Calculated properties

| formula | symmetry | theory | cell volume per atom [A^3/atom] |
|---|---|---|---|
| SnGe2Si | I-42d | r2SCAN | 24.7 |